Simulation summary

Gd2AlGe2 [C2/c], (20-1) facet, outermost layer Gd, subsurface Ge
functional: r2SCAN meta-GGA
work function φ: 3.53 eV

In6TeO12 [R-3], N on O's site, site 18f at 0.03 0.18 0.88, in the growth that favours it most
functional: r²SCAN with HSE06 band edges
formation energy with the Fermi level at midgap: 4.07 eV

YVOSe2 [C2/m], (001) surface, ending in Se over Y
functional: r2SCAN meta-GGA
work function φ: 3.63 eV

Y0.5Sc0.5Si [Cmcm], disordered solid solution
functional: r2SCAN meta-GGA
formation energy: -0.85 eV/atom

Mg2GaPN4 [Pmn2_1], antisite magnesium on the gallium sublattice (Mg_Ga)
functional: r²SCAN with HSE06 band edges
remark: further charges may be stable
(0/1-) charge transition level above the VBM: 0.85 eV
(0/1-) charge transition level below the CBM: 3.19 eV

GeAsTe3 [P-31m]
functional: HSE06 hybrid DFT
computed bandgap in the monolayer limit: 1.30 eV

Ba2Sb2O7 [Imma], (101) facet, outermost layer 2 O, subsurface 2 O and BaSb3 and, on the other side, outermost layer 2 O, subsurface O
functional: r2SCAN meta-GGA
mean specific surface energy: 1.20 J/m²
average tensile surface stress (τ11 + τ22)/2: 1.2 N/m

ordered CdTe0.25Se0.75 [Pmm2], (010) facet, outermost layer CdTe, subsurface CdSe and, on the other side, outermost layer CdSe, subsurface CdSe and CdSe
functional: r²SCAN+rVV10
mean specific surface energy: 0.42 J/m²
average tensile surface stress (τ11 + τ22)/2: 0.4 N/m

3R-MoTe2, small hole polaron
functional: r²SCAN+rVV10
remark: no self-trapped carrier was found
self-trapping energy EST: 0.00 eV

c-BAs, boron vacancy (V_B)
functional: r2SCAN meta-GGA
(0/1-) charge transition level above the VBM: 0.48 eV
(1-/2-) charge transition level above the VBM: 0.86 eV
(2-/3-) charge transition level above the VBM: 1.31 eV

W2C [P-31m], Sb at infinite dilution
functional: r2SCAN meta-GGA
remark: it replaces W; with a chemical potential of 0.0 eV for the replaced atom
enthalpy of dissolution of the solute from its elemental form: 4.50 eV

BiPaS4 [C2/m]
functional: r²SCAN+rVV10
mean atomic volume: 27.2 Å³/atom